Computed values

Zn2SiO4 (I-42d), Ag substituting for Zn, 1 in 8 by GGA-PBE → total spin moment per cell 1 μ_B, largest local spin magnetic moment μ_spin 0.386 μ_B
Ge3Si3N8 (Pm), Al substituting for Si (site 1 of 3), 1 in 6 by r²SCAN (remark: doubtful) → total spin moment per cell 0.029 μ_B, largest local spin magnetic moment μ_spin 0.005 μ_B
2H-MoSe₂ (P6₃/mmc), Nb(Mo) defect, +3% equibiaxial strain parallel to (0001), Nb doping level 25% by LDA (remark: doubtful) → total spin moment per cell 0.000 μ_B, largest local spin magnetic moment μ_spin 0.000 μ_B
H₂LiN (C2), neutral Vac(H) defect (site 2 of 2), supercell of 32 atoms by r²SCAN → total spin moment per cell 1 μ_B
GeSn (P3m1), Mn(Sn) defect (site 3 of 4), substitution level 1/16 by GGA-PBEsol (remark: doubtful: the moment doesn't fit the electron count, so bands are partly filled on this k-mesh) → total spin moment per cell 4.555 μ_B, largest local spin magnetic moment μ_spin 3.521 μ_B
Al₂As₅Ga₂In (Cm), neutral Vac(Al) defect (site 1 of 2), supercell of 30 atoms by PBEsol+D3(BJ) (remark: doubtful: the moment doesn't fit the electron count, so bands are partly filled on this k-mesh) → total spin moment per cell 0.608 μ_B, largest local spin magnetic moment μ_spin 0.155 μ_B
B2NP (P3m1), neutral P vacancy, 36-atom cell by LDA → total spin moment per cell 1 μ_B, largest local spin magnetic moment μ_spin 0.402 μ_B
Sr2NBr (R-3m), C substituting for N, 1 in 7 by GGA-PBE → total spin moment per cell 1 μ_B, largest local spin magnetic moment μ_spin 0.581 μ_B
CuLiNa₂Se₂ (P-6m2), Cl(Se) defect (next to 3 Li), 12.5% Cl-doped by GGA-PBEsol (remark: doubtful) → total spin moment per cell 0.122 μ_B, largest local spin magnetic moment μ_spin 0.005 μ_B
La3YO6 (Pm), F substituting for O (site 1 of 6), 16.7% F by optB88-vdW → total spin moment per cell 1 μ_B, largest local spin magnetic moment μ_spin 0.416 μ_B
sillimanite (Al₂O₅Si) (Pnma), Sn(Al) defect (4-fold site), substitution level 1/8 by revPBE+D3(BJ) → total spin moment per cell 1 μ_B, largest local spin magnetic moment μ_spin 0.639 μ_B
Ca₂Cl₂P₂Sn (Pm), Si(P) defect (site 2 of 4), 12.5% Si-doped by PBEsol+D3(BJ) (remark: doubtful) → total spin moment per cell 0.333 μ_B, largest local spin magnetic moment μ_spin 0.065 μ_B
MoO₃, P(O) defect (site 1 of 3) in a sheet, 8.33% P-doped by LDA → total spin moment per cell 1 μ_B, largest local spin magnetic moment μ_spin 0.695 μ_B
shcherbinaite (O₅V₂), neutral Va(O) defect (3-fold site), supercell of 28 atoms by LDA (remark: doubtful: the moment doesn't fit the electron count, so bands are partly filled on this k-mesh) → total spin moment per cell 1.875 μ_B, largest local spin magnetic moment μ_spin 0.572 μ_B
BrCl₃Cs₂Rb₂ (Pmm2), Te(Cl) defect (next to 4 Br, 2 Cl, 4 Cs and 4 Rb), 16.7% Te doping, +0.8% biaxial strain in the (100) plane ({110} in the parent tetragonal cell) by PBE+D3 (remark: doubtful) → total spin moment per cell 1 μ_B, largest local spin magnetic moment μ_spin 0.656 μ_B
wurtzite CdSe (P6₃mc), neutral Vac(Cd) defect, supercell of 36 atoms by GGA-PBE (remark: doubtful: the moment doesn't fit the electron count, so bands are partly filled on this k-mesh) → total spin moment per cell 0.504 μ_B, largest local spin magnetic moment μ_spin 0.062 μ_B
AlO₄Ta (I4₁md), neutral Vac(O) defect (next to 2 Al and 1 Ta), supercell of 36 atoms by GGA-PBEsol (remark: doubtful: the moment doesn't fit the electron count, so bands are partly filled on this k-mesh) → total spin moment per cell 1.106 μ_B, largest local spin magnetic moment μ_spin 0.508 μ_B
C₂CaMgN₄ (C2/m), Na(Ca) defect, substitution level 1/4 by HSEsol (remark: doubtful) → total spin moment per cell 0.000 μ_B, largest local spin magnetic moment μ_spin 0.000 μ_B
In₂N₈Sc₅Y (R3m), C(N) defect (site 7 of 8), substitution level 1/24 by r²SCAN (remark: doubtful: the moment doesn't fit the electron count, so bands are partly filled on this k-mesh) → total spin moment per cell 0.622 μ_B, largest local spin magnetic moment μ_spin 0.149 μ_B
ILaS₄Sc₂ (P4/mmm), neutral Vac(Sc) defect, supercell of 32 atoms by r2SCAN+D3(BJ)-ATM (remark: doubtful) → total spin moment per cell 0.000 μ_B, largest local spin magnetic moment μ_spin 0.000 μ_B
wurtzite GaN (P6₃mc), Zn(Ga) defect, substitution level 1/18 by GGA-PBE (remark: doubtful) → total spin moment per cell 0.300 μ_B, largest local spin magnetic moment μ_spin 0.042 μ_B
graphite (C) (P63/mmc), neutral C vacancy (site 2 of 2), 36-atom cell by SCAN → total spin moment per cell 2 μ_B, largest local spin magnetic moment μ_spin 0.259 μ_B
Ge3SiO8 (C2), Bi substituting for Ge (site 2 of 2), 8.33% Bi by vdW-DF2 → total spin moment per cell 1 μ_B, largest local spin magnetic moment μ_spin 0.261 μ_B
2H-MoTe₂ (P6₃/mmc), neutral Mo(Te) defect, +2% biaxial strain in the (0001) plane, 24-atom supercell by rev-vdW-DF2 (remark: doubtful) → total spin moment per cell 0.198 μ_B, largest local spin magnetic moment μ_spin 0.076 μ_B
HfSSe, neutral Vac(Hf) defect in a sheet, in-plane strain ε_xx = ε_yy = +2.4%, 36 atoms per cell by GGA-PBE (remark: doubtful: the moment doesn't fit the electron count, so bands are partly filled on this k-mesh) → total spin moment per cell 1.525 μ_B, largest local spin magnetic moment μ_spin 0.366 μ_B
malayaite (CaO₅SiSn), Fe(Sn) defect, substitution level 1/4 by GGA-PBE → total spin moment per cell 4 μ_B, largest local spin magnetic moment μ_spin 3.132 μ_B
SnSiO4 (Pc), Al substituting for Si, 1 in 4 by revTPSS → total spin moment per cell 1 μ_B, largest local spin magnetic moment μ_spin 0.387 μ_B
O₄TaY (I-4m2), neutral Vac(O) defect (next to 1 Ta and 2 Y), supercell of 30 atoms by revTPSS (remark: doubtful) → total spin moment per cell 0.222 μ_B, largest local spin magnetic moment μ_spin 0.033 μ_B
BrClK₂ (P4/mmm), neutral Vac(Cl) defect, supercell of 32 atoms by GGA-PBEsol → total spin moment per cell 1 μ_B, largest local spin magnetic moment μ_spin 0.014 μ_B
SiGe2N4 (P1), In substituting for Ge (site 6 of 8), 1 in 8 by GGA-PBEsol → total spin moment per cell 1 μ_B, largest local spin magnetic moment μ_spin 0.068 μ_B
Hf₃SSe₅ (P3m1), neutral Vac(Se) defect (site 4 of 5), supercell of 36 atoms by PBE+D3(BJ) (remark: doubtful: the moment doesn't fit the electron count, so bands are partly filled on this k-mesh) → total spin moment per cell 1.738 μ_B, largest local spin magnetic moment μ_spin 0.161 μ_B
LaYTa2O8 (C2), neutral Y-on-Ta antisite (site 1 of 2), 24-atom cell by RPBE → total spin moment per cell 2 μ_B, largest local spin magnetic moment μ_spin 0.534 μ_B